DFT results

Bi2Cd3S2Cl8 (space group #12) was studied in r²SCAN+D4, where its volume equals 26.1 Å³ per atom.
Within DFT-r2SCAN, Ga5AlCu2La2 (space group #38) (-2.4% strain applied along the [001] axis) is found to have a volume of 19.1 Å³ per atom.